Calculated properties

* TaSSe (R3m), sheet, 4 layers: rev-vdW-DF2 (remark: doubtful) workfunction 5.94 eV
* InGa5Sb6 (P-4m2), Cd substituting for Ga (site 3 of 3), 1 in 10: r²SCAN lattice parameter a 4.388 Å, cell parameter along the c axis 18.84 Å, average nearest-neighbor distance at the 4-coordinate dopant site 2.775 Å, relative change in volume per atom 1.285 %
* PtPd3P (C2/m): GGA-PBEsol V/N 14.8 Å³/atom
* potassium uranate(001) surface (I4/mmm), 13.2-Å-thick slab: HSE surface formation energy 0.19 J/m^2
* MnFe4Ni intermetallic (Amm2), (010)-oriented surface, 4.2-Å-thick slab: r²SCAN (remark: doubtful) surface formation energy 2.26 J/m^2
* Ca2GeS4 (Ama2), substitutional tin on the germanium site, on 1 of 4 sublattice sites: r²SCAN computed widest gap in the density of states around EF 2.986 eV, computed energy gap between occupied and unoccupied states 2.986 eV
* cesium tantalum bromide (Cs2TaBr6) (P-3m1), (0001)-oriented surface, 12.5-Å-thick slab: r²SCAN surface formation energy 0.05 J/m^2
* Cs2RbAlCl6 (Fm-3m), neutral Cl interstitial, 30-atom cell: GGA-PBEsol total spin moment ms of the cell 1 Bohr magnetons, maximum atom-resolved spin moment 0.485 Bohr magnetons
* Ca2Ag intermetallic (Pnma), (110)-oriented surface, 5.3-Å-thick slab: r2SCAN+SOC (remark: doubtful: it includes the strain energy of another functional's geometry) surface formation energy 0.58 J/m^2
* calcium rhodium indium antimonide (Ca2Rh4InSb3) (P-4m2): vdW-DF-C09 mean density of states in a window of roughly ±0.4 eV centred on EF 0.587 states/eV per atom
* Zn3Hg3Se4Te2 (Cm): HSE average distance from Se to its 4 nearest neighbors 2.615 Å
* Sb4SSeTe4, neutral vacancy on the antimony sublattice (site 4 of 4) in a sheet, supercell size: 20 atoms, reference: pure elements: revTPSS (remark: doubtful: it includes the strain energy of another functional's geometry) E_f 1.39 eV
* TaAl (I41/amd), (110) surface, 11.1 Å film: r²SCAN surface formation energy 2.42 J/m^2
* Rh4Ni intermetallic (I4/mmm), (001)-oriented surface, 18.2-Å-thick slab: HSE12s workfunction 5.24 eV
* Hf3Rh2NiGa3 (P-62m), (10-10) surface, 6.1 Å film: SOGGA (remark: doubtful: it includes the strain energy of another functional's geometry) surface formation energy 2.43 J/m^2
* Ba2Zn2O2SeTe (P3m1), (11-20) surface, 4.2 Å film: HSE computed band gap 3.44 eV